DFT results

Q: What does DFT (PBEsol) give for Cs₆CdTl₆Ge₆ [R3̄, #148]?
A: The ΔEf is -0.12 eV atom⁻¹.

Task: estimate the r2SCAN meta-GGA result for Ge9O3N10 [P63/m].
Answer: shear modulus 53 GPa and Young's modulus E 138 GPa

Task: estimate the r2SCAN meta-GGA result for Sc₄Rh₃Ir [I4/mmm, #139].
Answer: V/N 16.6 A^3/atom

Task: estimate the r2SCAN meta-GGA result for Na₂LiTaNb₂O₆ [R3m, #160].
Answer: net spin moment 0.00 μB/atom